Compound & Space group & Method & Result \\
\hline
CoCrNi3 & P21/m, No. 11 & r2SCAN meta-GGA & formation energy 0.08 eV atom⁻¹ \\
Pt6Y5Zr & Immm, No. 71 & r2SCAN meta-GGA & 450 nm reflectance 35 %; 550 nm reflectance 49 %; 633 nm reflectance 51 %; 650 nm reflectance 52 % \\
Fe4Hf2ScSi4 & C2/m, No. 12 & r2SCAN meta-GGA & ⟨V_Bader⟩(Sc) 11.1 Å^3; ⟨V_Bader⟩(Hf) 13.2 Å^3; ⟨V_Bader⟩(Fe) 13.2 Å^3; ⟨V_Bader⟩(Si) 17.5 Å^3 \\
BCl2O3RbZn2 & R32, No. 155 & r2SCAN meta-GGA & EFG Vzz (Rb) 1.71 ×10²¹ V/m²; quadrupole asymmetry parameter for rubidium 0.00; unsigned quadrupole coupling constant (QCC) of Rb 5.54 MHz; position of the highest-frequency peak in the rubidium NQR spectrum 2.77 MHz; EFG Vzz (Zn) 0.80 ×10²¹ V/m²; quadrupole asymmetry parameter for zinc 0.00 \\